Computed values

compound  symmetry  system  theory  remark  substitution energy E_sub [eV]
Ti2AlC MAX phase  No. 194  tungsten atom occupying a titanium lattice site (WTi), 1-in-16 replacement  MACE-MPA-0 (machine-learned potential)  -  0.91
W6IrAl  Pm-3  Hg substituting for Al, 1 in 4  PBEsol  -  2.59
LaYIn6  P4/mmm  K substituting for La, 1 in 4  PBEsol  -  2.37
Rb4AuI2Cl  No. 10  sulfur atom occupying a chlorine lattice site (SCl), 1-in-4 replacement  HSE06  -  3.21
MgCd7Te8  Cm  S substituting for Te (site 3 of 8), 1 in 24  MACE-MPA-0 (machine-learned potential)  -  -0.14
BiNbO4 (bismuth niobate)  No. 15  molybdenum atom occupying a niobium lattice site (MoNb), 1-in-4 replacement  r2SCAN  -  3.11
LiNbO3-type zinc metatitanate  -  iridium atom occupying a zinc lattice site (IrZn), 1-in-8 replacement  PBEsol  -  3.72
BaSr2Cu  No. 160  calcium atom occupying a strontium lattice site (CaSr) (site 2 of 2), 1-in-14 replacement  r2SCAN+SOC  -  0.04
rock-salt ScS  Fm-3m  Nb substituting for Sc, 1 in 16  optB88-vdW  doubtful: it includes the strain energy of another functional's geometry  2.86
TiSn3S6Se2  No. 5  tellurium atom occupying a selenium lattice site (TeSe), 1-in-4 replacement  PBEsol  -  0.52
Y2BiO2  No. 139  germanium atom occupying a bismuth lattice site (GeBi), 1-in-5 replacement  PBEsol  -  1.07
W3O8  P2/c  Nb substituting for W (site 1 of 2), 1 in 12  vdW-DF-cx  doubtful: it includes the strain energy of another functional's geometry  -2.32